Calculated properties

Compound & Space group & Functional & Spectral width of the transparent region above the lowest plasmon frequency [eV] & Width of the photon-energy range with indefinite permittivity [eV] & C* & CIELAB lightness & Redness (a*) & CIELAB yellow-blue coordinate b* \\
\hline
cubic CuIn2Se4 & Fd-3m & r2SCAN+rVV10 & 0.00 & 0.00 & 9 & 51 & -1 & -9 \\